First-principles data

Task: estimate the r²SCAN+D4 result for 2H-VSe2 in P63/mmc.
Answer: average volume per atom 20.7 Å³ per atom

Q: What does r²SCAN give for ZnHfN2 in P63mc?
A: The shear modulus G is 92 GPa and the E-modulus is 240 GPa.

Q: What does r²SCAN+rVV10 give for rhombohedral MoHg₆As₇P₇ in R3?
A: The net spin moment is 0.00 μ_B/atom.

Task: estimate the r²SCAN result for orthorhombic KNaB₂Te₂O₁₀ in Pna2₁.
Answer: crystallographic density Dx 4.40 g cm⁻³, energy above the lowest-energy combination of other phases -7 meV/atom and energy of cohesion 4.73 eV atom⁻¹